Calculated properties

cubic ThN(100) deposited on orthorhombic Sr₂Sn(100) / r²SCAN+rVV10 / d_min (film–substrate) 2.54 Å / interface dipole (ID) 0.917 eV
cubic InP(110) deposited on cubic LuN(100) / r²SCAN+rVV10 / ideal work of separation (W_sep) 0.624 J/m^2 / d_min (film–substrate) 2.38 Å / interface dipole (ID) 1.26 eV
monolayer antimonene on graphite / r²SCAN+rVV10 with HSE06 band edges (remark: this method failed a lab check: a barrier's change between two contacts, against spectra) / n-type SBH 1.20 eV / p-type SBH 0.272 eV
thallium indium gallium telluride (TlIn₂GaTe₄) (I222) / DFT-r2SCAN / mean atomic volume 32.6 Å³ per atom
bilayer with PtSe₂ on top of GaS / r²SCAN+rVV10 with HSE06 band edges / conduction band offset Ec(PtSe₂) − Ec(GaS) -0.565 eV
Zn₂GeS₄ (I4̄), partner: Ag(001) / r²SCAN+rVV10 / Wad on Ag(001) (r²SCAN+rVV10) 0.97 J/m^2 / ratio of work of adhesion to work of cohesion for the interface with Ag(001) (DFT, r2SCAN+rVV10) 0.38 / interface energy with Ag(001) (r2SCAN+rVV10) 1.05 J/m^2
P63/mmc WS2(0001) on P63/mmc WSe2(0001) / r²SCAN+rVV10 / ideal work of separation (W_sep) 0.381 J/m^2 / d_min (film–substrate) 3.62 Å / interface dipole (ID) 0.135 eV
orthorhombic PbZrO₃(001)/tetragonal Ba₂SnO₄(001) heterojunction / r²SCAN+rVV10 with HSE06 band edges / valence band offset Ev(PbZrO₃) − Ev(Ba₂SnO₄) 0.774 eV / conduction band offset Ec(PbZrO₃) − Ec(Ba₂SnO₄) -0.114 eV
monoclinic Y₂Si₂O₇(010)/orthorhombic GeS(100) heterojunction / r²SCAN+rVV10 with HSE06 band edges / valence band offset Ev(Y₂Si₂O₇) − Ev(GeS) -3.14 eV / conduction band offset Ec(Y₂Si₂O₇) − Ec(GeS) 1.78 eV
Fm-3m TaN(100) on Fm-3m Xe(100) / r²SCAN+rVV10 with HSE06 band edges (remark: this method failed a lab check: a barrier's change between two metals on one substrate) / n-type SBH 1.42 eV / p-type SBH 5.55 eV
wurtsalt ZnZrN₂ / DFT-HSE06 / theoretical smallest direct gap 3.94 eV
cubic AlP(110) deposited on InSe(0001) (P6̄m2), lattice match 2 / r²SCAN+rVV10 / ideal work of separation (W_sep) 0.199 J/m^2 / d_min (film–substrate) 3.56 Å / interface dipole (ID) 0.0252 eV
Fm-3m Pd(111) on Fm-3m HfO2(111) / r²SCAN+rVV10 (remark: this method failed a lab check: work of separation) / ideal work of separation (W_sep) 1.28 J/m^2
junction between Ga₀.₈₇₅In₀.₁₂₅As and Al₀.₀₆₂₅Ga₀.₉₃₇₅As₀.₄₃₇₅P₀.₅₆₂₅, strained to Al₀.₀₆₂₅Ga₀.₉₃₇₅As₀.₄₃₇₅P₀.₅₆₂₅ (001) / HSE06 with spin–orbit coupling / conduction band offset Ec(Al₀.₀₆₂₅Ga₀.₉₃₇₅As₀.₄₃₇₅P₀.₅₆₂₅) − Ec(In₀.₁₂₅Ga₀.₈₇₅As) 0.393 eV / valence band offset Ev(In₀.₁₂₅Ga₀.₈₇₅As) − Ev(Al₀.₀₆₂₅Ga₀.₉₃₇₅As₀.₄₃₇₅P₀.₅₆₂₅) 0.462 eV / theoretical energy gap of Ga0.875In0.125As 1.18 eV / theoretical energy gap of Al₀.₀₆₂₅Ga₀.₉₃₇₅As₀.₄₃₇₅P₀.₅₆₂₅ 2.03 eV
MnNi12Sb3 (P4/mmm) / DFT-PBEsol / K0 196 GPa
cubic Al(100) deposited on tetragonal CuBS₂(110) / r²SCAN+rVV10 (remark: this method failed a lab check: work of separation) / ideal work of separation (W_sep) 0.766 J/m^2
cubic Au(100) deposited on triclinic In₄Sn₃O₁₂(001) / r²SCAN+rVV10 / d_min (film–substrate) 2.23 Å / interface dipole (ID) -0.513 eV
interface between Ni₂Si and AlSb(001) / DFT-r2SCAN / interfacial energy γ 0.990 J/m^2
monoclinic GdTaO₄(001)/trigonal SrSb₂O₆(101̄2) heterojunction / r²SCAN+rVV10 with HSE06 band edges (remark: 4f levels left out) / valence band offset Ev(GdTaO₄) − Ev(SrSb₂O₆) 0.410 eV / conduction band offset Ec(GdTaO₄) − Ec(SrSb₂O₆) 1.16 eV
tetragonal ZrAl₃(001) deposited on cubic AgBr(100) / r²SCAN+rVV10 (remark: this method failed a lab check: work of separation) / ideal work of separation (W_sep) 1.51 J/m^2
Fm-3m Rh(100) on P63/mmc InGaO3(11-20) / r²SCAN+rVV10 with HSE06 band edges (remark: this method failed a lab check: a barrier's change between two metals on one substrate) / n-type SBH 0.188 eV / p-type SBH 3.11 eV
CdCl2 on HfSe3 / r²SCAN+rVV10 with HSE06 band edges / conduction band offset Ec(CdCl₂) − Ec(HfSe₃) 1.08 eV
tetragonal Cu₂ZnGeSe₄(001)/cubic Si(110) heterojunction, lattice match 2 / r²SCAN+rVV10 with HSE06 band edges / valence band offset Ev(Cu₂ZnGeSe₄) − Ev(Si) -0.0454 eV / conduction band offset Ec(Cu₂ZnGeSe₄) − Ec(Si) -0.366 eV
P4/mmm SrNb4O6(001) on I-4m2 KGa3(112) / r²SCAN+rVV10 (remark: this method failed a lab check: work of separation) / ideal work of separation (W_sep) 1.17 J/m^2
interface between SnTa and a-ZrO₂ / r²SCAN with HSE06 band edges (remark: a learned potential made the glass; doubtful) / p-type SBH 3.60 eV
cubic Mo(100) deposited on cubic LiF(100) / r²SCAN+rVV10 (remark: this method failed a lab check: work of separation) / ideal work of separation (W_sep) 0.579 J/m^2
cubic Pt(111) deposited on hexagonal Sc₅Ge₃(101̄0), lattice match 3 / r²SCAN+rVV10 / ideal work of separation (W_sep) 4.76 J/m^2 / d_min (film–substrate) 2.46 Å / Φ(Pt) − Φ(Sc₅Ge₃) 2.68 eV
I4/mcm Ir3Si(101) on P3221 SiO2(10-10) / r²SCAN+rVV10 with HSE06 band edges (remark: this method failed a lab check: a barrier's change between two metals on one substrate) / n-type SBH 4.01 eV / p-type SBH 3.85 eV
cubic LaSn₃(111) deposited on rhombohedral KDyS₂(0001) / r²SCAN+rVV10 / d_min (film–substrate) 3.67 Å / interface dipole (ID) 1.63 eV
junction between GaP₀.₁₂₅As₀.₈₇₅ and AlP₀.₅As₀.₅, strained to AlAs₀.₆₈₇₅P₀.₃₁₂₅ (001) / HSE06 with spin–orbit coupling / conduction band offset Ec(AlAs₀.₅P₀.₅) − Ec(GaAs₀.₈₇₅P₀.₁₂₅) -0.255 eV / valence band offset Ev(GaAs₀.₈₇₅P₀.₁₂₅) − Ev(AlAs₀.₅P₀.₅) 0.774 eV / theoretical energy gap of GaP0.125As0.875 1.49 eV / theoretical energy gap of AlP0.5As0.5 2.01 eV
Zn(0001) contact to GaS monolayer / r²SCAN+rVV10 / unrelaxed work of separation W_sep 0.309 J/m^2 / height of the monolayer above the substrate surface 3.39 Å / contact work function 4.31 eV / vacuum level change (sheet-covered minus bare surface) -0.121 eV
Im-3m Fe(100) on Fm-3m Ag(100) / r²SCAN+rVV10 / ideal work of separation (W_sep) 3.09 J/m^2 / d_min (film–substrate) 2.76 Å / Φ(Fe) − Φ(Ag) -0.494 eV